formula & space group & theory & threshold energy for direct absorption of 1 per micrometer [eV] & calculated onset–gap separation (E$_{onset}$ − E$_{gap}$) [eV] & threshold energy for direct absorption of 10 per micrometer [eV] & α$_{direct}$ at λ = 589 nm [per μm] & ideal PCE at 0.5 μm absorber thickness (direct transitions only) [%] \\
\hline
C$_{12}$H$_{10}$Cl$_{2}$N$_{2}$Zn & P-1 & r2SCAN+rVV10 shifted to the HSE06 gap & 3.27 & 0.12 & 3.36 & 0.00 & 2.3 \\